Crystal  Symmetry  Case  Theory  Remark  Result
non-crystalline InGaZnO$_4$  -  O atom (bonded to 4 Zn; 2.74 Å from the defect) at interstitial H (charge -1; as H on metal; nearest metals Zn at 1.6 Å, Zn at 1.7 Å, Zn at 3.0 Å, Ga at 3.1 Å and Zn at 3.2 Å)  r²SCAN  not checked against measurements; a learned potential made the glass; usually not the lowest form at this charge; without the cell's charged background, about 0.2 eV higher per unit of positive charge; with the core hole its sign may differ  initial-state contribution to the O 1s binding energy shift from the average over O atoms in the defect-free film -0.66 eV; defect-induced initial-state shift in the O 1s binding energy of the same atom -0.41 eV
bare Cu(111)  -  reaction SiMe3* → SiMe2* + Me* (further dissociation; following SiMe3(NMe2) → SiMe3* + NMe2*; the grafted Si is bonded to three Cu of the surface), 0.88 nm² cell  transition-state theory on RPBE//r²SCAN+rVV10  not checked against measurements  common logarithm of the reaction rate constant over the barrier (s⁻¹) at T = 100 °C -3.5; common logarithm of the reaction rate constant over the barrier (s⁻¹) at T = 200 °C 0.0; common logarithm of the reaction rate constant over the barrier (s⁻¹) at T = 300 °C 2.2; common logarithm of the reaction rate constant over the barrier (s⁻¹) at T = 400 °C 3.8
Ru(0001) (clean surface)  -  reaction [C2H5O]* + MoO2Cl2 → Cl* + [C2H5O]MoO2Cl at a full inhibitor layer of ethanol (bound by EtOH → C2H5O* + ½ H2; 5.7 per nm²), at a gas pressure of 10 Pa, in a 1.57 nm² simulation cell  transition-state theory on r²SCAN+rVV10  not checked against measurements; a higher saddle may lie on the way; a lower path may exist; from a constrained structure, not a true saddle; the top may be a constrained point on the way into the layer; with estimated vibrations  decadic logarithm of the reverse reaction rate constant, k in s⁻¹, at 400 °C 5.8; log10 of the reaction probability per surface collision at 400 °C -3.4
W  #229  I$_{\mathrm{i}}$ diffusion, I2 atmosphere at 1 bar, treated as a dilute solid solution with no compound precipitation  r²SCAN+rVV10 + harmonic transition-state theory on rescaled r²SCAN geometries and vibrations  not checked against measurements; the small cell strains the interstitial, raising its energy; the small cell strains the saddle, raising its energy  common logarithm of the permeability coefficient in atoms per metre per second at 100 °C -187.3; common logarithm of the permeability coefficient in atoms per metre per second at 400 °C -96.3; common logarithm of the permeability coefficient in atoms per metre per second at 800 °C -54.0